Computed values

Formula & Case & experiment & Method & Remark & Result \\
\hline
hexagonal TaS2(0001)/perovskite GdScO3(001) interface & - & - & r2SCAN+rVV10 with HSE06 band edges & this method failed a lab check: a barrier's change between two metals on one substrate; 4f levels left out & electron barrier 4.67 eV; hole barrier 1.61 eV \\
4H-SiC with an a-Zr0.7Si0.3O2 overlayer & - & - & r2SCAN with hybrid band edges & a learned potential made the glass; this method failed a lab check: barrier for electrons & electron barrier 0.883 eV \\
Cu on a ZnS(110) substrate & - & Cu on ZnS: Schottky barrier for electrons 1.75 eV (300 K, n-type, highest reported value) & r2SCAN with HSE06 band edges & this method failed a lab check: a barrier's change between two contacts on one III–V crystal; this method failed a lab check: a barrier's change between two nitrides or other such compounds on Si or Ge & electron barrier 1.53 eV; hole barrier 1.83 eV \\
Hf2Ga3 on a Ge(111) substrate & - & - & r2SCAN with HSE06 band edges & this method failed its lab check & electron barrier 0.57 eV; hole barrier 0.08 eV \\
ScPd on a c-BN(001) substrate & - & - & r2SCAN with HSE06 band edges & this method failed its lab check & electron barrier 4.08 eV; hole barrier 1.70 eV \\
MoRh3 on 3C-SiC(110) & - & - & r2SCAN with HSE06 band edges & this method failed its lab check & electron barrier 0.71 eV; hole barrier 1.51 eV \\
4H-SiC with an a-Tm0.5Zn0.5O0.91N0.23 overlayer & - & - & r2SCAN with hybrid band edges & a learned potential made the glass; this method failed a lab check: barrier for electrons; 4f levels left out & electron barrier -0.886 eV \\
hexagonal NiSb(0001)/monoclinic MnPS3(001) interface & - & - & r2SCAN+rVV10 with HSE06 band edges & this method failed a lab check: a barrier's change between two metals on one substrate & electron barrier 0.90 eV; hole barrier 2.09 eV \\
Tm on a CdTe(110) substrate & - & - & r2SCAN with HSE06 band edges & this method failed a lab check: a barrier's change between two contacts on one III–V crystal; this method failed a lab check: a barrier's change between two nitrides or other such compounds on Si or Ge; 4f levels left out & electron barrier -0.34 eV; hole barrier 1.59 eV \\
Rh(001) on MgSiN2(100) (β-NaFeO2 structure) & - & - & r2SCAN+rVV10 with HSE06 band edges & - & electron barrier 3.34 eV \\
S_As at the Au(001)/GaAs(001) interface & 1.56×10¹⁴ cm⁻² & - & DFT (r2SCAN) & a lone dopant may differ; an idealized interface; this method failed its lab check on Si and Ge & electron barrier 0.29 eV; hole barrier 0.67 eV \\
Pt5Ga3 on an AlN(000-1) substrate & - & - & r2SCAN with HSE06 band edges & this method failed its lab check & electron barrier 3.20 eV; hole barrier 2.40 eV \\